Computed values

With DFT (r2SCAN), we obtain for BaPdSi3 (I4mm) a V/N of 19.9 Å³ per atom.
With vdW-DF3-opt2, we obtain for Y2HfNiCu2Al3 (Amm2) a V/N of 17.5 Å³ per atom.
With DFT-PBEsol, we obtain for chalcopyrite silver aluminum diselenide (I-42d) (uniaxially strained by +2% along [001]) (remark: doubtful) a static dielectric constant of 9.6.
Calculations on Rb2K2BeAsP (R3m) with WC yield a calculated band gap of 0.82 eV.
Calculations on ScAgSSe (Cm) (under biaxial strain of -1% in the (010) plane) with DFT (r2SCAN) yield a V/N of 20.6 Å³ per atom.
With DFT-PBEsol, we obtain for K2CdBr2Cl2 (C2/m) (remark: doubtful) a mh* (harmonic average over directions) of 1.321 m_e.
With DFT-PBEsol, we obtain for Sr2Pd2Ag (Immm) a bulk modulus B0 of 63 GPa.
Calculations on KRbAgRhF6 (F-43m) with DD-r²SCANH yield a calculated band gap of 5.57 eV.